Al1 Si1 Y1 Zn1 (space group No. 25) was studied in r²SCAN, where its formation energy per atom equals -0.36 eV/atom.

B2 C1 Ti2 (space group No. 166) was studied in r²SCAN, where its formation energy per atom equals -1.05 eV/atom.